Simulation summary

Within Tersoff (force field), monoclinic ordered Si0.5Ge0.5 (Cm) (-1.2% uniaxial strain parallel to [010]) is found to have a mean atomic volume of 21.1 Å3/atom.